Na4CrNp3N8 [#12] was studied in r²SCAN, where its calculated band gap E_g of the nonmetallic spin channel equals 1.59 eV.

Within r²SCAN+rVV10, Co2SeS [#3] is found to have a DOS(E_F) of 0.48 per eV per atom.

Nd2Be2SiO7 [P-421m] was studied in r²SCAN shifted to the HSE06 gap (remark: 4f levels left out), where its energy at which direct absorption first reaches 1 per micrometre equals 6.87 eV, its calculated absorption onset relative to the band gap equals 0.17 eV, its energy at which direct absorption first reaches 10 per micrometre equals 7.29 eV, its direct optical absorption coefficient α at λ = 589 nm equals 0.00 per μm and its maximum theoretical PV efficiency for a 0.5-micrometer-thick absorber (direct absorption only) equals 0.0 %.

Hf3VGa2N2 [#156] was studied in r²SCAN, where its EFG V_zz (V) equals -0.02 ×10²¹ V/m².

Li2PbRh2O6 [#12] was studied in HSE, where its calculated bandgap equals 2.2 eV.

LiSrMgAu2 [#119] was studied in r²SCAN, where its reflectance at 450 nm equals 61 %, its reflectance at 550 nm equals 76 %, its reflectance at 633 nm equals 71 % and its reflectance at 650 nm equals 69 %.

Within r²SCAN, Hf3Ni2Au3 [#189] is found to have a Hf 5d PDOS at E_F (states/eV/Hf atom) of 0.93, a Ni 3d PDOS at E_F (states/eV/Ni atom) of 0.26 and an Au 5d PDOS at E_F (states/eV/Au atom) of 0.14.

La3AuIn3Ge2 [#189] was studied in r²SCAN, where its ω_p equals 2.68 eV, its root-mean-square Fermi velocity equals 3.48 ×10⁵ m/s, its ρ·λ equals 26.5 ×10⁻¹⁶ Ω m², its lowest Drude plasma frequency equals 2.24 eV, its max. plasma freq. equals 2.87 eV and its electrical resistivity times electron mean free path (ρ·λ) for transport along the best axis equals 25.0 ×10⁻¹⁶ Ω m².